{"formula": "Pb2S5Te2Zn5", "sg": "R3m, #160", "xc": "r2SCAN", "remark": "without LO-TO splitting", "highest-frequency Γ mode without LO–TO splitting [1/cm]": 326}
{"formula": "HfZrAg2", "sg": "P4mm", "xc": "PBEsol", "remark": "without LO-TO splitting", "highest-frequency Γ mode without LO–TO splitting [1/cm]": 197}
{"formula": "ZnPbP2", "sg": "I-42d", "case": "+3% biaxial strain in the (001) plane", "xc": "vdW-DF2", "remark": "without LO-TO splitting", "highest-frequency Γ mode without LO–TO splitting [1/cm]": 268}
{"formula": "BaFLaS2", "sg": "P4/nmm, #129", "case": "-0.5% (100) biaxial strain", "xc": "HSE06", "remark": "without LO-TO splitting", "highest-frequency Γ mode without LO–TO splitting [1/cm]": 378}
{"formula": "SnTi2", "sg": "P6_3/mmc, #194", "case": "under 8 GPa", "xc": "HSE06", "remark": "without LO-TO splitting", "highest-frequency Γ mode without LO–TO splitting [1/cm]": 322}
{"formula": "AsGa5NP3", "sg": "R3m, #160", "xc": "MACE-MPA-0 (machine-learned potential)", "remark": "without LO-TO splitting", "highest-frequency Γ mode without LO–TO splitting [1/cm]": 533}
{"formula": "Ga3InP2Sb2", "sg": "Pm, #6", "case": "-4.5% uniaxial deformation along [100], cell otherwise fixed", "xc": "HSE06", "remark": "without LO-TO splitting", "highest-frequency Γ mode without LO–TO splitting [1/cm]": 369}
{"formula": "GaIn3N4", "sg": "P3m1, #156", "xc": "PBEsol", "remark": "without LO-TO splitting", "highest-frequency Γ mode without LO–TO splitting [1/cm]": 649}
{"formula": "CSi5Y8", "sg": "I-4, #82", "case": "+2.4% (001) biaxial strain, out-of-plane dimension fixed", "xc": "r2SCAN", "remark": "without LO-TO splitting", "highest-frequency Γ mode without LO–TO splitting [1/cm]": 342}
{"formula": "NaAlAsH", "sg": "P63mc", "case": "at 9 GPa", "xc": "r2SCAN", "remark": "without LO-TO splitting", "highest-frequency Γ mode without LO–TO splitting [1/cm]": 1819}
{"formula": "Cu3Sn4", "sg": "C2/m, #12", "xc": "HSE06", "remark": "without LO-TO splitting", "highest-frequency Γ mode without LO–TO splitting [1/cm]": 195}
{"formula": "GaGeNi5", "sg": "P4/mmm, #123", "xc": "PET-OMat-S (machine-learned potential)", "remark": "without LO-TO splitting", "highest-frequency Γ mode without LO–TO splitting [1/cm]": 288}
{"formula": "AgPtW", "sg": "P4/nmm, #129", "case": "-1.2% (001) biaxial strain", "xc": "PET-OMat-S (machine-learned potential)", "remark": "without LO-TO splitting", "highest-frequency Γ mode without LO–TO splitting [1/cm]": 204}
{"formula": "ScGe2SbSe5", "sg": "P3m1", "xc": "rVV10", "remark": "without LO-TO splitting", "highest-frequency Γ mode without LO–TO splitting [1/cm]": 258}
{"formula": "AlMoNiRu", "sg": "F-43m, #216", "xc": "PET-OMat-S (machine-learned potential)", "remark": "without LO-TO splitting", "highest-frequency Γ mode without LO–TO splitting [1/cm]": 295}
{"formula": "IrMn3Sc2", "sg": "R-3m, #166", "xc": "r2SCAN", "remark": "doubtful: it relaxed to a cell whose proportions differ from the given one's by over 8%; without LO-TO splitting", "highest-frequency Γ mode without LO–TO splitting [1/cm]": 334}
{"formula": "F2O2Pd", "sg": "P-1, #2", "xc": "rVV10", "remark": "without LO-TO splitting", "highest-frequency Γ mode without LO–TO splitting [1/cm]": 1133}
{"formula": "CsRb5C2O6F2", "sg": "Pm", "xc": "r2SCAN", "remark": "without LO-TO splitting", "highest-frequency Γ mode without LO–TO splitting [1/cm]": 1405}
{"formula": "HfVSe4", "sg": "P2/m", "xc": "vdW-DF2", "remark": "without LO-TO splitting", "highest-frequency Γ mode without LO–TO splitting [1/cm]": 212}
{"formula": "Co3Cu8Ni", "sg": "P-3m1, #164", "xc": "PET-OMat-S (machine-learned potential)", "remark": "without LO-TO splitting", "highest-frequency Γ mode without LO–TO splitting [1/cm]": 267}
{"formula": "C2OZr6", "sg": "P-31m, #162", "xc": "PBEsol", "remark": "without LO-TO splitting", "highest-frequency Γ mode without LO–TO splitting [1/cm]": 570}
{"formula": "AlInN4Sc2", "sg": "R-3m, #166", "xc": "r2SCAN", "remark": "without LO-TO splitting", "highest-frequency Γ mode without LO–TO splitting [1/cm]": 693}
{"formula": "AgGaMg2Te4", "sg": "I-42m, #121", "case": "+1.5% uniaxial deformation along [001]", "xc": "PET-OMAD-S (machine-learned potential)", "remark": "without LO-TO splitting", "highest-frequency Γ mode without LO–TO splitting [1/cm]": 259}
{"formula": "NiTi", "sg": "P2_1/m, #11", "case": "sheared by +2.4% between the [100] and [010] axes", "xc": "PBEsol", "remark": "doubtful: it relaxed to a cell whose proportions differ from the given one's by over 8%; without LO-TO splitting", "highest-frequency Γ mode without LO–TO splitting [1/cm]": 254}
{"formula": "S3Sn2Te", "sg": "P3m1, #156", "case": "at the lattice parameters of Zr2S3Te", "xc": "r2SCAN+rVV10", "remark": "without LO-TO splitting", "highest-frequency Γ mode without LO–TO splitting [1/cm]": 336}
{"formula": "MgCu5", "sg": "Cmmm", "case": "on the lattice of MgNi5", "xc": "MACE-MPA-0 (machine-learned potential)", "remark": "without LO-TO splitting", "highest-frequency Γ mode without LO–TO splitting [1/cm]": 345}
{"formula": "Hf2ZrCN2", "sg": "P3m1", "case": "+1.5% uniaxial strain along [11-20]", "xc": "PBEsol", "remark": "without LO-TO splitting", "highest-frequency Γ mode without LO–TO splitting [1/cm]": 607}
{"formula": "Y2ZnIn", "sg": "P4/mmm", "case": "-1.2% uniaxial strain along [001]", "xc": "HISS", "remark": "without LO-TO splitting", "highest-frequency Γ mode without LO–TO splitting [1/cm]": 166}
{"formula": "Cu2GeO6Sn", "sg": "Pmm2, #25", "xc": "rVV10", "remark": "not the ground state; without LO-TO splitting", "highest-frequency Γ mode without LO–TO splitting [1/cm]": 702}
{"formula": "WSi2C3", "sg": "Imm2", "case": "+1.5% uniaxial strain along [001], other dimensions held", "xc": "r2SCAN", "remark": "without LO-TO splitting", "highest-frequency Γ mode without LO–TO splitting [1/cm]": 761}
{"formula": "AlNbO4", "sg": "F-43m, #216", "xc": "SevenNet-0 (machine-learned potential)", "remark": "without LO-TO splitting", "highest-frequency Γ mode without LO–TO splitting [1/cm]": 1019}
{"formula": "zinc blende CoN", "case": "under 3 GPa", "xc": "r2SCAN", "remark": "without LO-TO splitting", "highest-frequency Γ mode without LO–TO splitting [1/cm]": 655}